{"formula": "the reaction MoCp2Cl2* + BH2* → MoCp2Cl* + BH2Cl* on Mo(110)", "xc": "rev-vdW-DF2", "remark": "the barrier may be far too high, as the path may not begin at the reactant's lowest pose", "dTS(Mo-Cl), breaking bond [Å]": 2.59, "d(Cl–B) at the transition state for the incipient bond [Å]": 2.69, "magnitude of the imaginary frequency at the transition state in the rigid-slab approximation [cm⁻¹]": 121, "q_ads(TS), net Bader charge [e]": -1.95, "zero-point energy contribution to the forward activation barrier [eV]": 0.04}